First-principles data

MgHgCd$_2$S$_4$ (I$\bar{4}$2m); r2SCAN+rVV10; effective mass of holes in the a–b plane 1.0 m₀; c-axis hole effective mass 1.0 m₀
Tm$_2$CrS$_4$ (Pca2$_1$); r²SCAN; m$_h$* (∥ b) 1.6 m₀; hole mass along the a-axis 3.4 m₀; c-axis hole effective mass 4.1 m₀
AmSb$_5$O$_{12}$ (R$\bar{3}$m); r²SCAN; effective mass of holes in the a–b plane 31 m₀; c-axis hole effective mass 25 m₀
MnSb$_4$Se$_7$ (C2/m); r2SCAN+rVV10; m$_h$* (∥ b) 0.58 m₀; effective hole mass along a direction tilted 5° from the normal to the a–b plane 0.73 m₀; hole effective mass at 5° from the a axis 1.2 m₀
B$_8$O (C2/m); r²SCAN; effective hole mass along a direction tilted 25° from the normal to the a–b plane 0.38 m₀; effective mass of holes at an angle of 6° to [10$\bar{1}$] 0.72 m₀; m$_h$* (∥ b) 0.80 m₀
ScAlCr$_2$S$_6$ (R3); r²SCAN; effective mass of holes in the a–b plane 3.0 m₀; c-axis hole effective mass 0.82 m₀
LiRhS$_2$ (P$\bar{3}$m1); r²SCAN; effective mass of holes in the a–b plane 1.1 m₀; c-axis hole effective mass 1.8 m₀
Fe$_5$O$_7$F$_3$ (Pmn2$_1$); r2SCAN+U; c-axis hole effective mass 1.9 m₀; m$_h$* (∥ b) 1.9 m₀; hole mass along the a-axis 12 m₀
BaTaAsO$_6$ (P312); r²SCAN; effective mass of holes in the a–b plane 2.9 m₀; c-axis hole effective mass 1.4 m₀
ZnBeS$_2$ (R3m); r²SCAN; effective mass of holes in the a–b plane 0.51 m₀; c-axis hole effective mass 2.1 m₀
Ba$_{11}$Ta$_6$S$_{26}$ (P1); r2SCAN+rVV10; hole effective mass at 26° from the a axis 0.76 m₀; effective mass of holes at an angle of 4° to [1$\bar{1}$0] 1.1 m₀
Zn(H$_2$PO$_2$)$_2$·H$_2$O (P2$_1$/c); r²SCAN; hole effective mass m$_h$* at 22° from the (100) normal 1.8 m₀; m$_h$* (∥ b) 2.3 m₀; effective mass of holes at an angle of 8° to [10$\bar{1}$] 21 m₀
LaAgMo$_2$O$_8$ (I$\bar{4}$); r²SCAN; effective mass of holes in the a–b plane 9.6 m₀; c-axis hole effective mass 14 m₀
C$_{19}$H$_{30}$I$_2$N$_5$Rh (P1); r2SCAN+rVV10; effective mass of holes at an angle of 15° to [110] 9.3 m₀; effective mass of holes at an angle of 23° to [1$\bar{1}$1] 16 m₀; effective mass of holes at an angle of 9° to [1$\bar{1}$$\bar{1}$] 30 m₀
Pb4ZrTi3O12 (I4mm); r²SCAN; effective mass of holes in the a–b plane 0.47 m₀; c-axis hole effective mass 1.1 m₀
PuCl$_4$ (Cmmm); r2SCAN+rVV10; hole mass along the a-axis 1.7 m₀; m$_h$* (∥ b) 11 m₀; c-axis hole effective mass 12 m₀
Rb$_4$Cd$_3$F$_{10}$ (I4/mmm); r²SCAN; effective mass of holes in the a–b plane 1.2 m₀
V2O5 (Pnma); r2SCAN+rVV10; m$_h$* (∥ b) 2.1 m₀; hole mass along the a-axis 3.6 m₀; c-axis hole effective mass 5.3 m₀
Na$_3$Ba$_3$Bi$_2$As (P$\bar{6}$2m); r2SCAN+rVV10; effective mass of holes in the a–b plane 0.98 m₀; c-axis hole effective mass 0.13 m₀
HgIn$_2$NpBr$_6$ (R3); r2SCAN+rVV10; effective mass of holes in the a–b plane 2.0 m₀; c-axis hole effective mass 0.94 m₀
NaH$_5$P$_2$O$_6$ (Cc); r²SCAN; effective hole mass along a direction tilted 7° from the normal to the a–b plane 3.2 m₀; hole effective mass at 7° from the a axis 4.9 m₀; m$_h$* (∥ b) 4.9 m₀
BiBO$_3$ (R$\bar{3}$c); r²SCAN; effective mass of holes in the a–b plane 1.0 m₀; c-axis hole effective mass 0.53 m₀
C6H16Cl4N2Pb (P21/c); r2SCAN+rVV10; c-axis hole effective mass 0.44 m₀; m$_h$* (∥ b) 0.47 m₀
La$_2$Ag$_2$O$_2$TeS (P4mm); r²SCAN; effective mass of holes in the a–b plane 0.44 m₀; c-axis hole effective mass 2.0 m₀
Rb$_3$LaU$_2$Se$_6$ (C2/m); r2SCAN+rVV10; m$_h$* (∥ b) 2.0 m₀; hole mass along the a-axis 2.0 m₀; hole effective mass m$_h$* normal to the (001) plane 47 m₀
Li$_2$TaNbOs$_2$Si$_2$ (P$\bar{4}$m2); r²SCAN; effective mass of holes in the a–b plane 0.55 m₀; c-axis hole effective mass 0.53 m₀
SrV2O6 (C2/m); r²SCAN; m$_h$* (∥ b) 5.8 m₀; hole effective mass at 6° from the a axis 8.0 m₀; effective hole mass along a direction tilted 6° from the normal to the a–b plane 13 m₀
Cs$_2$K$_3$NpO$_6$ (C2/m); r²SCAN; m$_h$* (∥ b) 4.0 m₀; hole effective mass m$_h$* at 5° from the (100) normal 6.0 m₀; hole effective mass at 5° from the c axis 17 m₀
Li$_3$LuI$_6$ (C2); r2SCAN+rVV10; hole effective mass m$_h$* at 9° from the (100) normal 1.3 m₀; m$_h$* (∥ b) 1.4 m₀; hole effective mass at 9° from the c axis 1.6 m₀
C$_7$H$_{11}$N$_3$O$_2$S (P$\bar{1}$); r2SCAN+rVV10; effective mass of holes at an angle of 5° to [1$\bar{1}$1] 1.6 m₀; effective mass of holes at an angle of 20° to [1$\bar{1}$$\bar{1}$] 15 m₀
double perovskite Ca$_2$GaTaO$_6$; r²SCAN; hole effective mass m$_h$* at 13° from the (100) normal 4.6 m₀; m$_h$* (∥ b) 4.6 m₀; hole effective mass at 13° from the c axis 5.2 m₀
SrAg$_2$MgCl$_6$ (R3); r2SCAN+rVV10; effective mass of holes in the a–b plane 3.5 m₀; c-axis hole effective mass 2.4 m₀